Computed values

1. amorphous InGaZnO4 (cooled at 3 K/ps), O atom (bonded to 1 In and 2 Ga; to 2 In and 1 Ga without the defect; 1.85 Å from the defect) at an O vacancy holding one H (charge +1; as H on metal; the missing O was bonded to 1 In and 2 Ga; nearest metals Ga at 1.5 Å, Ga at 2.0 Å, In at 2.5 Å, In at 3.2 Å and Ga at 3.6 Å): r²SCAN (remark: not checked against measurements; a learned potential made the glass; includes a lasting rearrangement of the glass; without the cell's charged background, about 0.2 eV higher per unit of positive charge; with the core hole its sign may differ) initial-state ΔBE(O 1s) vs. the O mean in the defect-free film 0.10 eV, O 1s binding energy shift in the initial-state approximation, relative to the same atom without the defect 0.54 eV
2. the reaction MoHCp(CO)3(g) + 5 O2(g) → Mo(s) + 5 CO2(g) + 3 CO(g) + 3 H2(g): rev-vdW-DF2 (remark: this method missed its lab check, putting depositions too far uphill) reaction energy without zero-point or thermal corrections -17.46 eV, Gibbs free energy of reaction at 200 °C and 1 bar partial pressure of each gas -20.91 eV, Gibbs free energy of reaction at 300 °C and 1 bar partial pressure of each gas -21.54 eV, Gibbs free energy of reaction at 400 °C and 1 bar partial pressure of each gas -22.17 eV
3. C54 TiSi2(001) with one adsorbed S atom per cell, 157 Å² surface cell, with a the shortest axis and c the longest: r²SCAN (remark: not checked against measurements; the bare face reconstructs in this cell) fraction of reflected electrons with conserved in-plane wavevector 0.58, electron interband reflection coefficient 0.34
4. titanium mononitride(553) surface [Fm3̄m], N-terminated (111) vicinal, no reconstruction, 2nd-lowest-energy step termination at mid-range μ in PBEsol, lowest CN = 2 (N), N step excess of +0.33 atoms per period over bulk and terrace contributions: RPBE on rescaled PBEsol geometries (remark: not checked against measurements) electron work function 7.0 eV; vs observed: TiN (Fm-3m): work function = 4.7 eV
5. the reaction Al(dmap)(CH3)* → Al(CH3)* + dmap* on Cu(111), dmap: 1-dimethylamino-2-propoxide: optB88-vdW//rev-vdW-DF2 (remark: this method puts whole depositions too far uphill) reaction energy for separately adsorbed reactants and products 1.11 eV
6. amorphous Ga-Zn oxide (Ga:Zn = 1:2), O atom (bonded to 2 Ga and 1 Zn at 1.81 to 1.98 Å), defect-free, quenched sample 2: LAK on r²SCAN geometries (remark: such values missed their lab check; a learned potential made the glass) ¹⁷O quadrupole coupling constant (C_Q) 5.06 MHz
7. GaAs:O (F-43m, N_O = 6.9×10²⁰ cm⁻³, 3.12% of As sites), neutral dopants arranged periodically, cell fixed to the undoped r2SCAN cell: r²SCAN (remark: not checked against measurements) computed bandgap shift caused solely by the dopants' lattice strain 0.111 eV
8. tungsten disilicide [I4/mmm], C11b structure, uniaxial strain perpendicular to (100), in-plane lattice parameters fixed: r²SCAN spacing of the Si-Si neighbours stretched most by the load at 15% strain in tension 2.798 Å
9. SiO₂ in a low-density amorphous state, one Cl2 molecule, at the migration bottleneck of one glass model, inside a ring with 9 Si and 9 O members, centred 2.3 Å from the nearest atom before gas insertion, tightest contact 2.68 Å from guest Cl to host O: rev-vdW-DF2 on r²SCAN+rVV10 geometries (remark: not checked against measurements; the glass is a bond-switching model) energy barrier for permeation from the gas phase to the highest saddle point on the most favourable path through the glass 0.86 eV, energy barrier for diffusion along the easiest path through the glass (highest point minus lowest-energy site) 1.28 eV
10. the gas-phase dissociative ionization e⁻ + Sn(OtBu) → Sn + OtBu⁺ (rearranged) + 2 e⁻: PBE0-D3(BJ)//ωB97X-D3(BJ) (remark: not checked against measurements; an atom's spin-orbit lowering may be too small) minimum energy thermochemically required for the reaction at 0 K 9.03 eV
11. diamond cubic Si [Fd-3m], Re on Si's site, charge +1, spin 1, about Td symmetry, nucleus: Si with 3 Si at 2.37 Å and 1 Re at 2.41 Å, 2.41 Å from the atom with the most spin, mean of 4 alike: HSE06 (remark: a mean over unlike nuclei or directions; the isotropic part lacks core polarization) Si-29 contact hyperfine constant 29.8 MHz, ²⁹Si anisotropic HFCC A_aniso (A∥ = A_iso + 2A_aniso) 1.60 MHz
12. NH3 adsorbed on Ru(0001) precovered with 0.6 cymene per nm², 1.59 nm² cell, cymene: p-cymene: r²SCAN+rVV10//rev-vdW-DF2 (remark: the same calculation in rev-vdW-DF2 missed its lab check on clean surfaces) chemisorption or physisorption energy (negative if bound) -1.13 eV
13. hydroxylated monoclinic HfO2(-111), with 2.3 terminal OH and 2.3 bridging OH per nm², band of the antisymmetric Hf-O stretch of O bonded to two Hf (mixed with the skeletal bend at Hf bonded to seven O; one mode per cell) at the reacting site before the step (O)2HfCl2* + H2O → (O)2HfCl(OH)* + HCl (earlier: HfCl4 binds at O-H and loses Cl as HCl, then the grafted group loses Cl as HCl to another O-H), 1.3 nm² cell: PBEsol average interatomic distance in the bonds that stretch 1.916 Å
14. gaseous GeMe3(SiH3), name: trimethyl(silyl)germane: B2GP-PLYP-D3(BJ)//ωB97X-D3(BJ) (remark: not checked against measurements) IP_vert 9.37 eV, adiabatic ionization energy 8.44 eV
15. O in place of one Cu atom 1.0 Å below the Al-terminated θ-CuAl2(001) surface, O relaxes off the site: r²SCAN+rVV10 on rescaled rev-vdW-DF2 geometries (remark: the same calculation in rev-vdW-DF2 missed its lab check on pure metals) formation energy of substitutional O on the Cu site relative to H₂O(g) − H₂(g) and Cu(s) -1.07 eV
16. the gas-phase dissociative electron attachment e⁻ + SiClI2 → SiI2⁻ + Cl: PBE0-D3(BJ)//ωB97X-D3(BJ) (remark: not checked against measurements) minimum energy thermochemically required for the reaction at 0 K 1.22 eV
17. alpha-aluminium oxide, substitutional antimony on the aluminum site, spin magnetic moments of 0 and 1 μB in charge states +2 and +1, respectively: r²SCAN + one-dimensional multiphonon theory with HSE06 coupling (remark: one charge is never the lowest (negative U); from an extrapolated curve; other routes probably dominate; such values missed their lab check badly, and real capture can be far faster) electron capture cross section by direct multiphonon emission at 300 K for the defect in charge state +2 3.8e-16 cm²
18. Rh3In2S2 [R-3m], r2SCAN structure: r²SCAN resistivity–mean free path product for transport along a, constant-λ approximation 20.5 ×10⁻¹⁶ Ω m², c-axis ρ₀λ figure of merit in the constant-mean-free-path approximation 20.1 ×10⁻¹⁶ Ω m², constant-mean-free-path ρλ (harmonic mean over the three principal axes) 20.4 ×10⁻¹⁶ Ω m²
19. an isolated pair of neutral Mn and Tc atoms, lowest electronic state found, relative to the separate atoms: scalar-relativistic CCSD(T) (remark: not checked against measurements; less sure, as one determinant describes the pair poorly) interaction energy at a separation of 1.4 Å 9.597 eV, interaction energy at a separation of 1.5 Å 4.886 eV, interaction energy at a separation of 1.6 Å 2.306 eV, interaction energy at a separation of 1.8 Å 1.394 eV, interaction energy at a separation of 2 Å 0.668 eV
20. amorphous organosilicate dielectric (SiCOH) averaging 0.33 methyl groups per silicon atom (simulated as Si₃₀C₁₀O₅₅H₃₀), one NO molecule: rev-vdW-DF2 on r²SCAN+rVV10 geometries (remark: not checked against measurements; the glass is a bond-switching model; the search can miss sites where the gas takes an electron or reacts; in some cells the gas only turns or shifts at the saddle, or the top is approximate, as no saddle converged, or the barrier is only a lower bound for its path, or a lower site may be missing) median percolation barrier for diffusion through 5 glass cells, each measured from its deepest site 0.64 eV
21. formation of [In(N₂H₅)(OH)(H₂O)₄]³⁺ from [In(H₂O)₆]³⁺ and N₂H₄ in water with loss of H₂O, ligand, in any protonation state: hydrazine: r²SCAN-D4/SMD//B3LYP-D4 with no outer waters (remark: the same calculation in ωB97M-V/SMD missed its lab check; the method's mean absolute error on like measurements is 8.8 log units) log10 K_assoc at T = 25 °C 6.7
22. GaN(0001), with OH on three in four of the top Ga atoms and H2O on the rest, after adsorbing 3.8 HF per nm², 1.05 nm² cell: r²SCAN+rVV10 (remark: a rebuilt layer, which a real surface needn't reach; from a provisional projection; the polar slab has an unscreened field; the starting surface has a lower form) initial-state average ICOHP of the back bonds to Ga left unbroken, for surface N that gains 1 added H neighbours -5.71 eV, back-bond strength as mean ICOHP after modification, intact N–Ga bonds of surface N bonded to 1 added H -5.68 eV
23. diffusion of the Si vacancy along the coincidence interface of tetragonal MoSi2(110) with Ta-terminated WC-type TaN(0001), 4:9 supercell match, relative rotation 0.1°, with the strain (2.8% and 2.5%) applied to TaN: RPBE (remark: the same calculation in r2SCAN missed its lab check; an idealized interface) [1̄11] migration barrier 1.10 eV, migration energy barrier for the in-plane direction perpendicular to [1̄11] 1.34 eV, lowest-direction migration energy relative to bulk 0.57 eV, migration barrier in the easiest direction minus the bulk's, plus the segregation energy -1.15 eV
24. palladium [Fm3̄m], stretched along [110], otherwise unconstrained: r²SCAN (remark: a lower, probably false magnetic state was set aside; run without spin, though a magnetic state lies lower at the highest stress) spacing of the Pd-Pd neighbours stretched most by the load at 7.5% strain in tension 2.972 Å, spacing of the Pd-Pd neighbours stretched most by the load at 8.1% strain in tension 2.989 Å, spacing of the Pd-Pd neighbours stretched most by the load at 8.8% strain in tension 3.007 Å, spacing of the Pd-Pd neighbours stretched most by the load at 9.4% strain in tension 3.024 Å, spacing of the Pd-Pd neighbours stretched most by the load at 10% strain in tension 3.041 Å, spacing of the Pd-Pd neighbours stretched most by the load at 10.6% strain in tension 3.059 Å
25. Si-for-Ni substitution at the Σ9 (221)[11̄0] STGB of CsCl-type NiAl, solute at the most compressed Ni site of the GB, 1 atom per 0.74 nm²: r²SCAN (remark: not checked against measurements) energy change on moving the solute from a substitutional site in bulk NiAl to the segregation site -1.71 eV
26. amorphous mixed oxide of indium, gallium and zinc in the atomic proportions 2:1:1, O atom (bonded to 1 In and 2 Zn; 2.18 Å from the defect) at an O vacancy (charge +2; the missing O was bonded to 1 In, 1 Ga and 2 Zn; nearest metals Zn at 1.9 Å, In at 2.4 Å, Zn at 2.8 Å, Ga at 2.8 Å and Ga at 3.6 Å): LAK on r²SCAN geometries (remark: such values missed their lab check; a learned potential made the glass; includes a lasting rearrangement of the glass) ¹⁷O quadrupole coupling constant (C_Q) 5.83 MHz
27. the transition state of the gas-phase reaction MoH2Cp2 + Si(NH2)4 → MoH(NH2)Cp2 + SiH(NH2)3, singlet path; second reactant: a molecular model of an amino group; surface modeled: silicon nitride: ωB97X-D3(BJ) d(Mo–H) of the breaking bond 2.22 Å, Mo-H Mayer bond order (breaking bond) 0.35, d(Si–N) of the breaking bond 1.87 Å, Si-N Mayer bond order (breaking bond) 0.74, incipient Mo–N bond distance 2.17 Å, MBO of the forming Mo–N bond 0.59
28. the gas-phase dissociation MoH2F⁻ → MoHF + H⁻: ωB97M-V//ωB97X-D3(BJ) (remark: not checked against measurements) fragmentation energy at 0 K 3.24 eV
29. regular O atom near the interface of amorphous Al2O3 on ZnO(11-20), 3.5 Å into the amorphous Al2O3 from interface 2, total charge +1, reaction: O-H → H on another O, sought towards the channel's middle: r²SCAN + transition-state theory with a kT/h prefactor (remark: one path at one site in one model; the bonds that change differ from those named; not checked against measurements) log10 of the reverse-reaction rate per second with zero-point vibrational energy correction, 125 °C 3.3, log10 of the reverse-reaction rate per second with zero-point vibrational energy correction, 400 °C 7.4
30. 4H-silicon carbide, substitutional arsenic on the silicon site next to a missing carbon atom, 4H structure, charge state +1, at the carbon site coordinated by 4 Si at 1.88 to 1.90 Å and the silicon site coordinated by 4 C at 1.89 to 1.90 Å: r²SCAN (remark: the vacancy's electrons may be shared out unevenly) average net Bader charge of 3 silicon atoms at a distance of 2.4 Å from the defect centre 2.16 e, average net Bader charge of 3 carbon atoms at a distance of 2.5 Å from the defect centre -2.30 e, average net Bader charge of 6 carbon atoms at a distance of 3.2 Å from the defect centre -2.68 e, average net Bader charge of 3 silicon atoms at a distance of 3.2 Å from the defect centre 2.73 e
31. gas-phase reaction SbH2Cl → SbH2 + Cl: r²SCAN-D4//PBE0-D3(BJ) bond-breaking enthalpy at 298 K 315.7 kJ mol⁻¹
32. β-Si3N4(0001) with 6.0 NH2 and 6.0 NH per nm², band of the wag of NH2 bonded to Si (3 modes per cell), 1.5 nm² cell: r²SCAN+rVV10 (remark: such values missed their lab check in r2SCAN+rVV10; less sure, as it couples to atoms that were held) intensity-weighted mean harmonic frequency 543 cm-1, harmonic vibrational frequency upon H-to-D isotopic substitution 459 cm-1